Q: What does r2SCAN+rVV10 give for the (121) surface of Tl4SeI2 in Pbam (remark: perhaps lowered by a distortion)?
A: The surface energy γ is 0.26 J m-2.

Task: estimate the DFT (r2SCAN) result for CuGaSeS (11-1) in Cc.
Answer: surface energy γ 0.49 J m-2